With r2SCAN, we obtain for a Ga atom (neighbours O at 1.81, 1.82 and 1.91 Å; nearest metal In at 3.10 Å; 1.69 Å from the defect) with the most spin in its sphere at an O vacancy (charge +1; the missing O was bonded to 2 In and 1 Ga; nearest metals Ga at 1.7 Å, In at 2.0 Å, In at 2.3 Å, Ga at 3.3 Å and Zn at 3.8 Å) in a-InGaZnO4 at a low density of 4.75 g/cm³ (remark: a learned potential made the glass; this form is never the stable one in HSE06) a net s spin on the atom (in its PAW sphere) of 0.048 electrons, a net p spin on the atom (in its PAW sphere) of 0.058 electrons and a net d spin on the atom (in its PAW sphere) of 0.011 electrons.